Calculated properties

- Ruddlesden-Popper Mn2O7Sr3: r²SCAN+U maximum spin moment within an atomic sphere 2.54 μ_B